Ba3Al4O9 (R-3m, rhombohedral) was studied in PBE0-1/3, where its calculated minimum direct energy gap equals 7.219 eV.
Within HISS+SOC, ordered Mg0.4Cd0.2Hg0.2Zn0.2Se (Cm, monoclinic) is found to have a calculated minimum direct energy gap of 2.226 eV.
Within hybrid DFT (HSE06), Ba3LaY3O9 (R3) is found to have a calculated minimum direct energy gap of 4.989 eV.
Li2O (P42/mnm) (-2.4% biaxial strain in the (110) plane) was studied in PBE0, where its calculated minimum direct energy gap equals 5.815 eV.